Relaxed structures from a DFT study of H2 adsorbed on Rh(211) precovered with 2.8 CH2CHCH2 per nm²

They can include metastable forms and reference structures, such as a clean host or a free molecule. Learned potentials proposed many of the starting structures, and made any amorphous part.

A slab (C9H17Rh72), relaxed in rev-vdW-DF2 with the first 36 atoms held:
98
Lattice="10.4379 0 0 -2.0876 10.227 0 0 0 25" pbc="T T F"
Rh 9.394 0.852 6
Rh 7.307 2.557 6
Rh 5.219 4.261 6
Rh 3.131 5.966 6
Rh 1.044 7.67 6
Rh -1.044 9.375 6
Rh 3.479 0 6.778
Rh 1.392 1.704 6.778
Rh -0.696 3.409 6.778
Rh 7.654 5.114 6.778
Rh 5.567 6.818 6.778
Rh 3.479 8.523 6.778
Rh 5.915 0.852 7.556
Rh 3.827 2.557 7.556
Rh 1.74 4.261 7.556
Rh -0.348 5.966 7.556
Rh 8.002 7.67 7.556
Rh 5.915 9.375 7.556
Rh 0 0 8.334
Rh 8.35 1.704 8.334
Rh 6.263 3.409 8.334
Rh 4.175 5.114 8.334
Rh 2.088 6.818 8.334
Rh 0 8.523 8.334
Rh 2.436 0.852 9.112
Rh 0.348 2.557 9.112
Rh 8.698 4.261 9.112
Rh 6.611 5.966 9.112
Rh 4.523 7.67 9.112
Rh 2.436 9.375 9.112
Rh 6.959 0 9.89
Rh 4.871 1.704 9.89
Rh 2.783 3.409 9.89
Rh 0.696 5.114 9.89
Rh -1.392 6.818 9.89
Rh 6.959 8.523 9.89
Rh 5.212 4.254 10.643
Rh 3.117 5.954 10.646
Rh 9.383 0.837 10.654
Rh 7.295 2.54 10.652
Rh 1.028 7.66 10.653
Rh -1.057 9.361 10.662
Rh 1.382 1.679 11.424
Rh 9.735 3.397 11.401
Rh 7.635 5.103 11.4
Rh 5.55 6.801 11.407
Rh 3.457 8.517 11.405
Rh 1.372 10.218 11.42
Rh 5.907 0.855 12.235
Rh 3.828 2.547 12.199
Rh 1.756 4.265 12.205
Rh -0.355 5.981 12.186
Rh 8.013 7.667 12.222
Rh 5.915 9.388 12.193
Rh 8.359 1.715 13.026
Rh 6.273 3.414 12.998
Rh 4.165 5.109 13.019
Rh 2.087 6.817 13.024
Rh 0 8.51 13.012
Rh 8.323 10.222 13.015
Rh 0.329 2.57 13.708
Rh 8.683 4.246 13.684
Rh 6.581 5.955 13.698
Rh 4.501 7.654 13.688
Rh 2.42 9.353 13.702
Rh 2.408 0.82 13.826
Rh 0.641 5.097 14.443
Rh 4.916 1.77 14.487
Rh 2.749 3.406 14.461
Rh 9 6.757 14.503
Rh 6.883 8.486 14.455
Rh 4.829 10.173 14.492
H 1.683 0.647 15.333
H 2.453 0.111 15.352
H 6.098 3.803 15.855
C 5.667 2.842 16.161
H 3.891 4.936 16.264
C 3.407 3.954 16.362
C 0.769 5.888 16.368
C -0.367 6.794 16.437
C 6.906 9.233 16.409
C 4.283 2.815 16.494
H 1.756 6.355 16.479
H -0.159 7.865 16.55
C 5.823 10.205 16.45
H 8.18 1.035 16.56
C 8.739 6.332 16.592
H 7.911 9.631 16.599
C 4.466 9.806 16.575
H 6.356 2.195 16.706
H 8.573 5.26 16.742
H 4.247 8.745 16.737
H 5.806 0.261 16.98
H 2.527 3.953 17.012
H 0.654 4.967 16.961
H 7.989 6.979 17.039
H 6.689 8.317 16.979
H 3.897 1.956 17.054

A slab (C9H17Rh72), relaxed in rev-vdW-DF2 with the first 36 atoms held:
98
Lattice="10.4379 0 0 -2.0876 10.227 0 0 0 25" pbc="T T F"
Rh 9.394 0.852 6
Rh 7.307 2.557 6
Rh 5.219 4.261 6
Rh 3.131 5.966 6
Rh 1.044 7.67 6
Rh -1.044 9.375 6
Rh 3.479 0 6.778
Rh 1.392 1.704 6.778
Rh -0.696 3.409 6.778
Rh 7.654 5.114 6.778
Rh 5.567 6.818 6.778
Rh 3.479 8.523 6.778
Rh 5.915 0.852 7.556
Rh 3.827 2.557 7.556
Rh 1.74 4.261 7.556
Rh -0.348 5.966 7.556
Rh 8.002 7.67 7.556
Rh 5.915 9.375 7.556
Rh 0 0 8.334
Rh 8.35 1.704 8.334
Rh 6.263 3.409 8.334
Rh 4.175 5.114 8.334
Rh 2.088 6.818 8.334
Rh 0 8.523 8.334
Rh 2.436 0.852 9.112
Rh 0.348 2.557 9.112
Rh 8.698 4.261 9.112
Rh 6.611 5.966 9.112
Rh 4.523 7.67 9.112
Rh 2.436 9.375 9.112
Rh 6.959 0 9.89
Rh 4.871 1.704 9.89
Rh 2.783 3.409 9.89
Rh 0.696 5.114 9.89
Rh -1.392 6.818 9.89
Rh 6.959 8.523 9.89
Rh 5.211 4.254 10.643
Rh 3.117 5.954 10.647
Rh 9.383 0.837 10.653
Rh 7.295 2.54 10.652
Rh 1.028 7.66 10.653
Rh -1.057 9.361 10.662
Rh 1.382 1.679 11.424
Rh 9.735 3.397 11.401
Rh 7.635 5.103 11.4
Rh 5.55 6.801 11.406
Rh 3.457 8.517 11.405
Rh 1.373 10.218 11.42
Rh 5.906 0.855 12.235
Rh 3.828 2.548 12.199
Rh 1.756 4.265 12.206
Rh -0.355 5.981 12.186
Rh 8.012 7.667 12.222
Rh 5.914 9.388 12.193
Rh 8.359 1.714 13.026
Rh 6.273 3.414 12.998
Rh 4.164 5.109 13.018
Rh 2.087 6.817 13.025
Rh 0 8.51 13.012
Rh 8.323 10.222 13.014
Rh 0.329 2.571 13.708
Rh 8.683 4.245 13.682
Rh 6.579 5.955 13.697
Rh 4.501 7.654 13.688
Rh 2.42 9.353 13.702
Rh 2.408 0.82 13.825
Rh 0.64 5.098 14.445
Rh 4.914 1.767 14.486
Rh 2.749 3.409 14.462
Rh 8.997 6.753 14.501
Rh 6.884 8.488 14.454
Rh 4.83 10.173 14.492
H 2.446 0.096 15.344
H 1.697 0.66 15.34
H 6.096 3.794 15.86
C 5.655 2.837 16.164
H 3.898 4.95 16.253
C 3.406 3.973 16.358
C 0.747 5.891 16.372
C -0.4 6.784 16.446
C 6.928 9.26 16.399
C 5.832 10.218 16.445
C 4.269 2.826 16.492
H 1.728 6.368 16.488
H 8.176 1.052 16.55
C 8.711 6.303 16.583
H -0.206 7.856 16.577
H 7.929 9.676 16.569
C 4.481 9.803 16.577
H 6.335 2.186 16.716
H 8.558 5.227 16.719
H 4.275 8.74 16.742
H 5.813 0.249 16.984
H 2.526 3.984 17.008
H 0.641 4.966 16.959
H 7.946 6.934 17.027
H 6.734 8.349 16.984
H 3.874 1.97 17.051

A slab (C9H17Rh72), relaxed in rev-vdW-DF2 with the first 36 atoms held:
98
Lattice="10.4379 0 0 -2.0876 10.227 0 0 0 25" pbc="T T F"
Rh 9.394 0.852 6
Rh 7.307 2.557 6
Rh 5.219 4.261 6
Rh 3.131 5.966 6
Rh 1.044 7.67 6
Rh -1.044 9.375 6
Rh 3.479 0 6.778
Rh 1.392 1.704 6.778
Rh -0.696 3.409 6.778
Rh 7.654 5.114 6.778
Rh 5.567 6.818 6.778
Rh 3.479 8.523 6.778
Rh 5.915 0.852 7.556
Rh 3.827 2.557 7.556
Rh 1.74 4.261 7.556
Rh -0.348 5.966 7.556
Rh 8.002 7.67 7.556
Rh 5.915 9.375 7.556
Rh 0 0 8.334
Rh 8.35 1.704 8.334
Rh 6.263 3.409 8.334
Rh 4.175 5.114 8.334
Rh 2.088 6.818 8.334
Rh 0 8.523 8.334
Rh 2.436 0.852 9.112
Rh 0.348 2.557 9.112
Rh 8.698 4.261 9.112
Rh 6.611 5.966 9.112
Rh 4.523 7.67 9.112
Rh 2.436 9.375 9.112
Rh 6.959 0 9.89
Rh 4.871 1.704 9.89
Rh 2.783 3.409 9.89
Rh 0.696 5.114 9.89
Rh -1.392 6.818 9.89
Rh 6.959 8.523 9.89
Rh 9.385 0.839 10.649
Rh 3.125 5.951 10.65
Rh 1.028 7.657 10.649
Rh -1.056 9.362 10.648
Rh 7.286 2.546 10.671
Rh 5.221 4.248 10.656
Rh 1.383 1.679 11.426
Rh 9.736 3.391 11.392
Rh 7.636 5.089 11.41
Rh 5.556 6.797 11.403
Rh 3.459 8.515 11.402
Rh 1.367 10.21 11.427
Rh 5.928 0.85 12.217
Rh 3.827 2.552 12.187
Rh 1.734 4.275 12.213
Rh -0.338 5.963 12.182
Rh 7.999 7.672 12.201
Rh 5.908 9.386 12.183
Rh 8.357 1.716 13.015
Rh 4.161 5.117 13.005
Rh 2.096 6.818 13.022
Rh -0.007 8.499 12.991
Rh 8.316 10.218 13.003
Rh 6.277 3.421 13.232
Rh 0.328 2.547 13.706
Rh 8.743 4.254 13.683
Rh 6.612 5.998 13.722
Rh 4.501 7.663 13.69
Rh 2.422 9.338 13.704
Rh 2.382 0.792 13.839
Rh 4.8 1.669 14.44
Rh 2.772 3.363 14.437
Rh 9.042 6.792 14.447
Rh 0.682 5.096 14.504
Rh 6.907 8.509 14.454
Rh 4.84 10.18 14.499
H 1.608 0.568 15.305
C 6.352 3.795 15.35
H 2.463 0.17 15.395
H 6.296 4.907 15.527
H 7.326 3.424 15.706
C 5.2 3.101 15.956
C 3.935 3.813 16.126
H 4 4.914 16.093
H 1.388 6.915 16.345
C 0.464 6.327 16.393
C -0.78 7.072 16.418
C 6.975 9.211 16.417
C 5.915 10.208 16.444
H 8.309 1.032 16.515
C 0.569 4.931 16.631
H -0.676 8.15 16.582
H 7.984 9.602 16.595
C 4.541 9.886 16.601
H 5.445 2.357 16.733
H 4.262 8.846 16.799
H -0.329 4.377 16.926
H 5.94 0.398 17.012
H 3.32 3.443 16.96
H 1.504 4.531 17.023
H 8.842 6.62 17.003
H 6.767 8.287 16.981

A slab (C9H17Rh72), relaxed in rev-vdW-DF2 with the first 36 atoms held:
98
Lattice="10.4379 0 0 -2.0876 10.227 0 0 0 25" pbc="T T F"
Rh 9.394 0.852 6
Rh 7.307 2.557 6
Rh 5.219 4.261 6
Rh 3.131 5.966 6
Rh 1.044 7.67 6
Rh -1.044 9.375 6
Rh 3.479 0 6.778
Rh 1.392 1.704 6.778
Rh -0.696 3.409 6.778
Rh 7.654 5.114 6.778
Rh 5.567 6.818 6.778
Rh 3.479 8.523 6.778
Rh 5.915 0.852 7.556
Rh 3.827 2.557 7.556
Rh 1.74 4.261 7.556
Rh -0.348 5.966 7.556
Rh 8.002 7.67 7.556
Rh 5.915 9.375 7.556
Rh 0 0 8.334
Rh 8.35 1.704 8.334
Rh 6.263 3.409 8.334
Rh 4.175 5.114 8.334
Rh 2.088 6.818 8.334
Rh 0 8.523 8.334
Rh 2.436 0.852 9.112
Rh 0.348 2.557 9.112
Rh 8.698 4.261 9.112
Rh 6.611 5.966 9.112
Rh 4.523 7.67 9.112
Rh 2.436 9.375 9.112
Rh 6.959 0 9.89
Rh 4.871 1.704 9.89
Rh 2.783 3.409 9.89
Rh 0.696 5.114 9.89
Rh -1.392 6.818 9.89
Rh 6.959 8.523 9.89
Rh 7.302 2.547 10.642
Rh 5.213 4.253 10.642
Rh 3.116 5.958 10.647
Rh 1.037 7.664 10.645
Rh 9.387 0.834 10.651
Rh -1.05 9.36 10.655
Rh 1.393 1.679 11.421
Rh 9.733 3.38 11.403
Rh 7.64 5.096 11.403
Rh 5.548 6.801 11.405
Rh 3.451 8.521 11.443
Rh 1.382 10.208 11.444
Rh 5.907 0.862 12.216
Rh 3.822 2.554 12.187
Rh 1.751 4.254 12.191
Rh -0.344 5.965 12.181
Rh 7.987 7.684 12.213
Rh 5.932 9.368 12.191
Rh 0.001 0.014 13.006
Rh 8.351 1.692 13.021
Rh 6.26 3.404 13.011
Rh 4.174 5.117 13.009
Rh 2.09 6.802 12.999
Rh -0.013 8.505 12.981
Rh 0.348 2.545 13.7
Rh 8.675 4.215 13.687
Rh 6.598 5.935 13.692
Rh 4.522 7.652 13.685
Rh 2.41 0.82 13.802
Rh 2.417 9.336 13.877
Rh 0.64 5.06 14.427
Rh 9.024 6.723 14.425
Rh 4.887 10.196 14.441
Rh 4.899 1.776 14.47
Rh 2.753 3.447 14.483
Rh 6.935 8.492 14.553
H 8.566 8.225 15.129
H -0.202 6.149 15.555
C 2.303 0.087 15.784
H 1.33 7.74 15.786
H -0.522 9.504 15.793
C 2.058 8.553 15.852
H 5.93 3.76 15.959
H 3.894 5.325 16.002
C 1.59 9.886 15.976
C 5.287 2.906 16.214
C 3.269 4.463 16.266
H 3.009 8.286 16.321
C 7.549 0.231 16.427
H 4.363 0.382 16.438
H 1.992 0.958 16.376
C 3.901 3.204 16.49
C 6.623 9.592 16.5
H 7.76 1.297 16.576
H 7.598 10.081 16.606
C 6.551 8.184 16.651
H 2.371 4.702 16.844
H 5.571 7.719 16.799
H 5.766 2.19 16.89
H 4.576 10.108 16.983
H 3.348 2.469 17.083
H 7.389 7.643 17.092

A slab (C9H17Rh72), relaxed in rev-vdW-DF2 with the first 36 atoms held:
98
Lattice="10.4379 0 0 -2.0876 10.227 0 0 0 25" pbc="T T F"
Rh 9.394 0.852 6
Rh 7.307 2.557 6
Rh 5.219 4.261 6
Rh 3.131 5.966 6
Rh 1.044 7.67 6
Rh -1.044 9.375 6
Rh 3.479 0 6.778
Rh 1.392 1.704 6.778
Rh -0.696 3.409 6.778
Rh 7.654 5.114 6.778
Rh 5.567 6.818 6.778
Rh 3.479 8.523 6.778
Rh 5.915 0.852 7.556
Rh 3.827 2.557 7.556
Rh 1.74 4.261 7.556
Rh -0.348 5.966 7.556
Rh 8.002 7.67 7.556
Rh 5.915 9.375 7.556
Rh 0 0 8.334
Rh 8.35 1.704 8.334
Rh 6.263 3.409 8.334
Rh 4.175 5.114 8.334
Rh 2.088 6.818 8.334
Rh 0 8.523 8.334
Rh 2.436 0.852 9.112
Rh 0.348 2.557 9.112
Rh 8.698 4.261 9.112
Rh 6.611 5.966 9.112
Rh 4.523 7.67 9.112
Rh 2.436 9.375 9.112
Rh 6.959 0 9.89
Rh 4.871 1.704 9.89
Rh 2.783 3.409 9.89
Rh 0.696 5.114 9.89
Rh -1.392 6.818 9.89
Rh 6.959 8.523 9.89
Rh 9.38 0.84 10.649
Rh -1.057 9.36 10.649
Rh 7.291 2.543 10.653
Rh 5.203 4.245 10.661
Rh 3.117 5.95 10.655
Rh 1.032 7.652 10.656
Rh 1.375 1.688 11.408
Rh 9.723 3.399 11.403
Rh 7.641 5.099 11.404
Rh 5.55 6.799 11.406
Rh 3.468 8.513 11.399
Rh 1.373 10.216 11.401
Rh 5.909 0.867 12.186
Rh 3.84 2.555 12.224
Rh 1.74 4.274 12.194
Rh -0.349 5.968 12.235
Rh 8.014 7.671 12.192
Rh 5.928 9.383 12.209
Rh 8.346 1.707 13.024
Rh 6.26 3.416 13.032
Rh 4.165 5.109 13.036
Rh 2.098 6.825 13.03
Rh 0.012 8.528 13.004
Rh 8.34 10.224 13.023
Rh 2.411 0.842 13.699
Rh 0.323 2.539 13.689
Rh 8.663 4.254 13.701
Rh 6.595 5.952 13.698
Rh 4.51 7.665 13.704
Rh 2.421 9.361 13.689
Rh 4.818 10.202 14.44
Rh 4.835 1.652 14.502
Rh 2.704 3.371 14.455
Rh 0.642 5.052 14.492
Rh -1.38 6.853 14.48
Rh 6.901 8.469 14.457
H -0.263 8.876 15.907
C -0.662 7.894 16.19
C 7.076 0.768 16.36
C 5.968 1.706 16.414
C 2.702 4.096 16.418
C 7.483 8.925 16.404
H 7.939 9.924 16.364
H 8.076 1.208 16.456
H 6.207 2.775 16.476
C 1.617 5.063 16.462
C 8.392 7.81 16.51
C 4.627 1.288 16.609
H 3.706 4.492 16.617
C 0.26 4.656 16.567
H 1.881 6.119 16.589
H 0.046 3.593 16.713
H 0.049 7.257 16.717
H 4.433 0.227 16.795
H 4.404 7.284 16.802
H 2.478 3.168 16.965
H -0.496 5.328 16.974
H 8.026 6.92 17.033
H 6.586 8.867 17.027
H 4.849 10.087 16.965
H 3.911 1.973 17.056
H 4.313 7.189 17.546

A slab (C9H17Rh72), relaxed in rev-vdW-DF2 with the first 36 atoms held:
98
Lattice="10.4379 0 0 -2.0876 10.227 0 0 0 25" pbc="T T F"
Rh 9.394 0.852 6
Rh 7.307 2.557 6
Rh 5.219 4.261 6
Rh 3.131 5.966 6
Rh 1.044 7.67 6
Rh -1.044 9.375 6
Rh 3.479 0 6.778
Rh 1.392 1.704 6.778
Rh -0.696 3.409 6.778
Rh 7.654 5.114 6.778
Rh 5.567 6.818 6.778
Rh 3.479 8.523 6.778
Rh 5.915 0.852 7.556
Rh 3.827 2.557 7.556
Rh 1.74 4.261 7.556
Rh -0.348 5.966 7.556
Rh 8.002 7.67 7.556
Rh 5.915 9.375 7.556
Rh 0 0 8.334
Rh 8.35 1.704 8.334
Rh 6.263 3.409 8.334
Rh 4.175 5.114 8.334
Rh 2.088 6.818 8.334
Rh 0 8.523 8.334
Rh 2.436 0.852 9.112
Rh 0.348 2.557 9.112
Rh 8.698 4.261 9.112
Rh 6.611 5.966 9.112
Rh 4.523 7.67 9.112
Rh 2.436 9.375 9.112
Rh 6.959 0 9.89
Rh 4.871 1.704 9.89
Rh 2.783 3.409 9.89
Rh 0.696 5.114 9.89
Rh -1.392 6.818 9.89
Rh 6.959 8.523 9.89
Rh 9.38 0.84 10.65
Rh 7.291 2.543 10.653
Rh 5.204 4.245 10.66
Rh 3.117 5.951 10.653
Rh 1.031 7.653 10.656
Rh -1.057 9.36 10.651
Rh 1.374 1.687 11.41
Rh 9.724 3.4 11.404
Rh 7.641 5.098 11.404
Rh 5.551 6.8 11.404
Rh 3.467 8.512 11.4
Rh 1.373 10.216 11.401
Rh 5.91 0.865 12.186
Rh 3.84 2.555 12.223
Rh 1.74 4.274 12.192
Rh -0.352 5.968 12.237
Rh 8.015 7.67 12.191
Rh 5.928 9.384 12.208
Rh 8.347 1.707 13.025
Rh 6.26 3.416 13.032
Rh 4.166 5.109 13.029
Rh 2.096 6.827 13.027
Rh 0.01 8.529 13.007
Rh 8.339 10.223 13.028
Rh 2.412 0.844 13.702
Rh 0.324 2.542 13.693
Rh 8.666 4.253 13.703
Rh 6.593 5.949 13.695
Rh 4.507 7.663 13.701
Rh 2.418 9.362 13.69
Rh 2.712 3.381 14.45
Rh 4.817 10.198 14.44
Rh 4.837 1.653 14.502
Rh 0.652 5.06 14.489
Rh -1.385 6.855 14.482
Rh 6.89 8.455 14.456
H -0.36 8.903 15.942
C -0.7 7.896 16.209
C 7.091 0.776 16.353
H 8.091 1.22 16.438
C 5.981 1.713 16.408
C 2.816 4.243 16.355
C 1.688 5.162 16.416
H 6.221 2.782 16.461
H 3.809 4.702 16.454
H 1.909 6.233 16.5
C 8.362 7.722 16.525
C 7.386 8.784 16.45
H 7.778 9.808 16.495
C 4.64 1.3 16.61
C 0.355 4.701 16.586
H 0.05 7.287 16.713
H 4.442 0.239 16.801
H 1.319 1.199 16.839
H 0.19 3.635 16.765
H 2.684 3.348 16.98
H -0.413 5.353 17
H 8.048 6.793 17.015
H 6.474 8.63 17.037
H 4.873 10.1 16.966
H 3.926 1.987 17.055
H 1.236 1.099 17.582

A slab (C9H17Rh72), relaxed in rev-vdW-DF2 with the first 36 atoms held:
98
Lattice="10.4379 0 0 -2.0876 10.227 0 0 0 27.5" pbc="T T F"
Rh 9.394 0.852 6
Rh 7.307 2.557 6
Rh 5.219 4.261 6
Rh 3.131 5.966 6
Rh 1.044 7.67 6
Rh -1.044 9.375 6
Rh 3.479 0 6.778
Rh 1.392 1.704 6.778
Rh -0.696 3.409 6.778
Rh 7.654 5.114 6.778
Rh 5.567 6.818 6.778
Rh 3.479 8.523 6.778
Rh 5.915 0.852 7.556
Rh 3.827 2.557 7.556
Rh 1.74 4.261 7.556
Rh -0.348 5.966 7.556
Rh 8.002 7.67 7.556
Rh 5.915 9.375 7.556
Rh 0 0 8.334
Rh 8.35 1.704 8.334
Rh 6.263 3.409 8.334
Rh 4.175 5.114 8.334
Rh 2.088 6.818 8.334
Rh 0 8.523 8.334
Rh 2.436 0.852 9.112
Rh 0.348 2.557 9.112
Rh 8.698 4.261 9.112
Rh 6.611 5.966 9.112
Rh 4.523 7.67 9.112
Rh 2.436 9.375 9.112
Rh 6.959 0 9.89
Rh 4.871 1.704 9.89
Rh 2.783 3.409 9.89
Rh 0.696 5.114 9.89
Rh -1.392 6.818 9.89
Rh 6.959 8.523 9.89
Rh 1.031 7.655 10.649
Rh -1.059 9.362 10.649
Rh 9.379 0.839 10.653
Rh 7.293 2.54 10.66
Rh 5.205 4.246 10.652
Rh 3.119 5.947 10.655
Rh 1.372 1.694 11.403
Rh 9.73 3.396 11.404
Rh 7.639 5.095 11.405
Rh 5.555 6.806 11.398
Rh 3.461 8.51 11.401
Rh 1.375 10.209 11.406
Rh 5.929 0.851 12.219
Rh 3.829 2.567 12.19
Rh 1.74 4.261 12.237
Rh -0.338 5.968 12.194
Rh 8.015 7.677 12.209
Rh 5.911 9.388 12.185
Rh 10.433 0.002 13.026
Rh 8.348 1.71 13.03
Rh 6.256 3.407 13.026
Rh 4.184 5.118 13.027
Rh 2.098 6.819 13.006
Rh -0.011 8.522 13.016
Rh 2.411 0.835 13.69
Rh 0.315 2.55 13.705
Rh 8.684 4.249 13.699
Rh 6.599 5.959 13.703
Rh 4.51 7.647 13.684
Rh 2.403 9.366 13.695
Rh 4.805 1.678 14.442
Rh 6.901 8.498 14.446
Rh 2.743 3.349 14.49
Rh 0.699 5.133 14.475
Rh 8.99 6.778 14.455
Rh 4.819 10.153 14.493
H 1.856 7.115 15.913
C 1.394 6.161 16.193
C 4.952 2.574 16.328
H -0.329 8.3 16.273
H 5.926 3.077 16.388
C 3.789 3.449 16.41
C -0.837 7.331 16.37
C 6.97 9.31 16.373
H 3.969 4.527 16.509
C 0.002 6.169 16.502
H 7.944 9.803 16.488
C 5.808 10.183 16.455
H 8.066 1.028 16.608
C 2.475 2.94 16.583
C 4.491 9.668 16.564
H 2.349 1.864 16.743
H 4.36 8.587 16.681
H 2.048 5.49 16.751
H 5.784 0.045 16.997
H 4.885 1.686 16.973
H 1.679 3.553 17.006
H -0.416 5.311 17.039
H 8.711 7.354 17.005
H 6.881 8.382 16.962
H 9.532 2.766 18.4
H 9.948 2.183 18.627

A slab (C9H17Rh72), relaxed in rev-vdW-DF2 with the first 36 atoms held:
98
Lattice="10.4379 0 0 -2.0876 10.227 0 0 0 27.5" pbc="T T F"
Rh 9.394 0.852 6
Rh 7.307 2.557 6
Rh 5.219 4.261 6
Rh 3.131 5.966 6
Rh 1.044 7.67 6
Rh -1.044 9.375 6
Rh 3.479 0 6.778
Rh 1.392 1.704 6.778
Rh -0.696 3.409 6.778
Rh 7.654 5.114 6.778
Rh 5.567 6.818 6.778
Rh 3.479 8.523 6.778
Rh 5.915 0.852 7.556
Rh 3.827 2.557 7.556
Rh 1.74 4.261 7.556
Rh -0.348 5.966 7.556
Rh 8.002 7.67 7.556
Rh 5.915 9.375 7.556
Rh 0 0 8.334
Rh 8.35 1.704 8.334
Rh 6.263 3.409 8.334
Rh 4.175 5.114 8.334
Rh 2.088 6.818 8.334
Rh 0 8.523 8.334
Rh 2.436 0.852 9.112
Rh 0.348 2.557 9.112
Rh 8.698 4.261 9.112
Rh 6.611 5.966 9.112
Rh 4.523 7.67 9.112
Rh 2.436 9.375 9.112
Rh 6.959 0 9.89
Rh 4.871 1.704 9.89
Rh 2.783 3.409 9.89
Rh 0.696 5.114 9.89
Rh -1.392 6.818 9.89
Rh 6.959 8.523 9.89
Rh -1.057 9.36 10.649
Rh 9.379 0.84 10.65
Rh 7.291 2.543 10.654
Rh 5.205 4.245 10.661
Rh 3.117 5.95 10.653
Rh 1.032 7.652 10.655
Rh 1.375 1.687 11.408
Rh 9.723 3.398 11.403
Rh 7.642 5.1 11.404
Rh 5.551 6.799 11.405
Rh 3.468 8.511 11.398
Rh 1.373 10.215 11.401
Rh 5.909 0.865 12.185
Rh 3.84 2.556 12.221
Rh 1.741 4.272 12.191
Rh -0.349 5.966 12.237
Rh 8.013 7.671 12.193
Rh 5.928 9.382 12.209
Rh 8.344 1.706 13.027
Rh 6.261 3.415 13.031
Rh 4.168 5.11 13.029
Rh 2.097 6.823 13.027
Rh 0.01 8.526 13.005
Rh 8.34 10.224 13.021
Rh 2.406 0.843 13.698
Rh 0.322 2.537 13.691
Rh 8.665 4.253 13.704
Rh 6.595 5.953 13.699
Rh 4.51 7.663 13.704
Rh 2.42 9.352 13.685
Rh 2.712 3.381 14.447
Rh 4.814 10.204 14.446
Rh 4.823 1.634 14.496
Rh 0.652 5.053 14.489
Rh -1.384 6.844 14.479
Rh 6.9 8.479 14.458
H -0.252 8.841 15.919
C -0.693 7.876 16.198
C 2.831 4.249 16.348
H 7.985 9.983 16.311
C 6.986 0.794 16.368
H 3.81 4.741 16.43
C 1.678 5.138 16.422
C 7.493 9.004 16.386
H 7.961 1.287 16.479
C 5.825 1.67 16.451
H 1.871 6.212 16.526
C 8.352 7.854 16.502
C 4.509 1.155 16.569
H 5.996 2.744 16.597
C 0.357 4.641 16.577
H 4.38 0.074 16.69
H 0.213 3.567 16.734
H -0.023 7.221 16.756
H 3.717 1.759 17.005
H 2.744 3.355 16.982
H -0.432 5.268 16.994
H 7.949 6.982 17.028
H 6.599 8.998 17.016
H 4.811 10.096 16.959
H 7.912 4.422 18.79
H 7.369 4.843 19.093
